the gas-phase reaction Si(nPr)(OMe)3 + NH3 → Si(NH2)(OMe)3 + C3H8 by transition-state theory on ωB97M-V//PBE0-D3(BJ) (remark: not checked against measurements; the barrier from the reactants' complex may be much higher) -> log10(k′/s⁻¹), with k′ the pseudo-first-order rate constant at 100 Pa co-reactant and 200 °C -22.4, log10(k′/s⁻¹), with k′ the pseudo-first-order rate constant at 100 Pa co-reactant and 300 °C -18.2, log10(k′/s⁻¹), with k′ the pseudo-first-order rate constant at 100 Pa co-reactant and 400 °C -15.2
electron-impact fragmentation of CF3CHO gas into the anion CF3⁻ and the cation HCO⁺, parent molecule: trifluoroacetaldehyde by CCSD(T)//ωB97X-D3(BJ) (remark: not checked against measurements) -> thermochemical onset at 0 K 9.89 eV
gaseous Si(tBu)Cl2, name: (tert-butyl)dichlorosilicon by ωB97M-V without VV10//ωB97X-D3(BJ) -> μ 2.27 D
an adatom of O on free-standing monolayer MoSi2N4 by HSE06 hybrid DFT (remark: the spin is unsure; such sites, shapes and spins missed their lab check) -> total magnetic moment (spin only) in charge state 0 0.0 μ_B